Computed values

r²SCAN molecular dynamics gives one impact of a neutral 25 eV Cl atom on amorphous SiO<sub>2</sub> with a free OH surface concentration of 1.4 × 10¹⁴ cm⁻² (incidence along the surface normal, lateral distance 0.34 Å to the O atom 0.6 Å below the top and 1.46 Å to the Si atom 1.2 Å below the top, slab temperature 0 K, at peak projectile force) (remark: one trajectory, not a mean; a learned potential made the glass) a force on the incident particle of 25.0 eV/Å, a distance between the projectile and the nearest O atom of 1.37 angstrom and a projectile kinetic energy of 10.80 eV.